Computed values

PBE0-D3(BJ)//ωB97X-D3(BJ) run on intermediate of the gas-phase addition MoO2(acac)2 + BCl3 → MoO(BCl2O)(acac)2Cl, singlet, with both the old and the new bonds; acac: acetylacetonate (remark: not checked against measurements) finished: enthalpy relative to the separated reactants at 298 K = -20.3 kJ mol⁻¹
PW6B95-D3(BJ)//ωB97X-D3(BJ) run on reactant complex of the gas-phase ligand exchange MoCp2Cl2 + Al(CH3)3 → Mo(CH3)Cp2Cl + Al(CH3)2Cl, singlet state (remark: not checked against measurements; spin-contaminated) finished: enthalpy relative to the separated reactants at 298 K = -90.6 kJ mol⁻¹
r2SCAN-D4//ωB97X-D3(BJ) run on intermediate (IM) formed from WO2Cl2 and GeH2 en route to the insertion product WO2(GeH2Cl)Cl in the gas phase, total spin 0, having both the existing and the new bonds (remark: not checked against measurements) finished: enthalpy relative to the separated reactants at 298 K = -134.7 kJ mol⁻¹